First-principles data

Compound, Symmetry, Case, Method, E_surf [J/m^2]
TaAgAl, "P4/nmm, No. 129", (001) surface, r2SCAN, 0.89